Al1 Ir2 Si1 Sr2 in P4mm, tetragonal, (001) plane strained biaxially by -3% | DFT (r2SCAN) | strain perpendicular to the (001) plane: 7.795 %
Al1 N2 Sc1 in I4₁/amd, tetragonal, (001) plane strained biaxially by +0.75% | DFT (r2SCAN) | strain perpendicular to the (001) plane: -0.453 %